DFT results

- orthorhombic BaPdCl4 (space group Pbcn, No. 60), Ga dopant on a Pd site, sublattice concentration 1/4: DFT-HSE06 (remark: doubtful) calculated largest eigenvalue gap in the neighborhood of the Fermi level 1.639 eV
- hexagonal RbLiCrO4 (space group P6_3, No. 173), S dopant on an O site (5-fold site), sublattice concentration 1/24: evGW@r²SCAN calculated largest eigenvalue gap in the neighborhood of the Fermi level 6.533 eV, calculated energy gap between occupied and unoccupied states 6.533 eV
- MgCdZn4Te6 (space group P3m1): DFT-HSE06 calculated largest eigenvalue gap in the neighborhood of the Fermi level 1.869 eV, calculated energy gap between occupied and unoccupied states 1.869 eV
- orthorhombic BaSrGa4O8 (space group Imm2, No. 44), neutral vacancy on the O sublattice (site 1 of 3), 28 atoms/cell: r²SCAN+D3(BJ)-ATM calculated largest eigenvalue gap in the neighborhood of the Fermi level 3.422 eV, calculated energy gap between occupied and unoccupied states 3.422 eV